First-principles data

crystal  symmetry  case  method  result
(101)-oriented Cd2 O1 S1 surface  I4̄2d  half a layer of Cd termination above S  r2SCAN meta-GGA  mean in-plane tensile surface stress 1.3 N/m
BaAg2GeSeS3  P1  (11-1) surface, ending in Ag over SeS, from the bulk band edges  HSE06 hybrid DFT  ionization potential 5.00 eV